{"compound": "WNiRu", "space_group": "Cmmm", "method": "DFT-r2SCAN", "volume [Å³/atom]": 13}
{"compound": "Sc2Sb2Se3Te3", "space_group": "Pm, No. 6", "system": "P = 2 GPa", "method": "r2SCAN+D3(BJ)", "volume [Å³/atom]": 27}
{"compound": "IrCo3Ni intermetallic", "space_group": "Imm2, No. 44", "method": "r2SCAN+SOC", "density of states within about 0.4 eV of the Fermi level [states/eV per atom]": 1.044, "largest spin moment on one atom [μB]": 1.938, "largest orbital moment on one atom, in size [μB]": 0.098}
{"compound": "VRu3 intermetallic", "space_group": "P63/mmc, No. 194", "system": "under +3.6% shear between [0001] and [11-20]", "method": "DFT (LDA)", "computed band gap [eV]": 0.0}